Calculated properties

With r2SCAN, of the electrons alone, at long wavelengths, we obtain for Li2CaSnS4 (I-42m) a refractive index of 2.196 and a birefringence of 0.042.